First-principles data

Calculations on an O atom (bonded to 1 In, 1 Ga and 1 Zn; 2.82 Å from the defect) at an O vacancy (charge +2; the missing O was bonded to 2 Ga and 1 Zn; nearest metals Zn at 1.8 Å, Ga at 2.2 Å, Ga at 2.3 Å, Zn at 2.9 Å and Zn at 3.4 Å) in a-InGaZnO4 with DFT-r2SCAN (remark: such values missed their lab check; a learned potential made the glass) yield a C_Q (e²qQ/h) of ¹⁷O of 4.25 MHz and an EFG asymmetry parameter η of 0.24.